First-principles data

HSE06 predicts that CuAuTe2Se2 (P2/c) has a calculated band-gap energy of 0.18 eV.
r2SCAN+rVV10 gives Rb₂SiP₂ (Ibam) a bulk modulus B_0 of 26 GPa.
r2SCAN predicts that Zn₂GaO₂N (Cmc2₁) (temperature: 300, grain: 20) has a r2SCAN Boltzmann-transport lattice thermal conductivity κ_l along the best-conducting direction at room temperature of 41.19 W m⁻¹ K⁻¹, a κ_L (avg., isotopically pure, 300 K, r2SCAN-BTE) of 38.12 W m⁻¹ K⁻¹, a 4ph scattering rate Γ_4ph normalised by the total rate for heat-carrying modes at room temperature (BTE with r2SCAN force constants) of 8.5 %, a phonon mean free path at 50% cumulative lattice thermal conductivity at room temperature (BTE, r2SCAN) of 162.1 nm, a lattice thermal conductivity along the a axis at room temperature from the Boltzmann transport equation with r2SCAN of 41.19 W m⁻¹ K⁻¹ and a lattice thermal conductivity along the b axis at room temperature (BTE, r2SCAN) of 25.82 W m⁻¹ K⁻¹.
r2SCAN+U predicts that FeTi₂O₂(PO₄)₂ (P2₁/c) has a ΔH_f of -2.75 eV per atom.
Boltzmann equation in the hybrid HSE06 predicts that CuCd₃ (P4₂/mnm) has a mean relative phonon linewidth at room temperature (BTE, HSE06) of 9.57 %.
r2SCAN, from the Fermi surface gives GaTi₄N₃ (P6₃/mmc) a mean free-carrier plasma frequency ω_pl of 1.76 eV.
HSE06 predicts that KBaYB₆O₁₂ (R3) has a calculated band-gap energy of 7.05 eV.
first-order quasi-harmonic phonons in HSE06 (with r2SCAN's k-mesh correction) gives FeB-type TiSi (Pnma) a quasi-harmonic atomic volume at room temperature (HSE06) of 14.70 Å3/atom and a degree of cancellation of the positive part of the thermal expansion by negative-γ phonon modes at room temperature with the HSE06 hybrid functional of 0.00 %.
r2SCAN predicts that Mn₂Fe₃Ge (I4₁/amd) has a magnetic moment of 2.40 Bohr magnetons per atom.
r2SCAN predicts that trirutile cobalt(II) antimonate has a bulk modulus B_0 of 201 GPa.
r2SCAN gives ordered ZnSe₀.₂₅S₀.₇₅ (Pmn2₁) (remark: without LO-TO splitting) a highest optical phonon frequency at Γ of 330 cm-1.
Boltzmann equation in r2SCAN, with Sn's mass set to 91.2 predicts that Zr₃SnO₈ (P1) (temperature: 300, grain: 20, mass of: Sn, mass: 91.2) has a mean phonon thermal conductivity κ_ph for 20 nm grains at room temperature from the Boltzmann transport equation with r2SCAN force constants and an altered mass for one atomic species of 3.16 W m⁻¹ K⁻¹.